First-principles data

Q: What does vdW-DF3-opt2 give for SrAuCuSi2 (I-4m2)?
A: The DOS within ~0.2 eV of E_F is 0.314 states/eV per atom.

Task: estimate the HSE result for Hf incorporated on the Ta sublattice (6-fold site) in ZrTa2 (P63/mmc) (1 in 24).
Answer: substitution energy 0.71 eV